{"compound": "C9H11NO3S", "space_group": "P-1", "method": "r²SCAN+rVV10", "cell volume per atom [Å³/atom]": 8.8}
{"compound": "Cr3 Ru1", "space_group": "P4/mmm", "method": "r²SCAN + spin-orbit coupling", "magnetocrystalline anisotropy constant [MJ/m³]": -1.77, "magnetic anisotropy ΔE [meV per magnetic atom]": -0.19, "spin magnetization [T]": 0.44}
{"compound": "Na2 O2 Se2 U1", "space_group": "C2/m", "method": "HSE06", "computed VBM–CBM gap [eV]": 1.93}
{"compound": "Ta3Nb3Ir2", "space_group": "Pmm2", "method": "r2SCAN", "Ta 5d partial density of states at the Fermi level per eV per Ta atom": 0.35, "Nb 4d partial density of states at the Fermi level per eV per Nb atom": 0.46, "Ir 5d partial density of states at the Fermi level per eV per Ir atom": 0.26}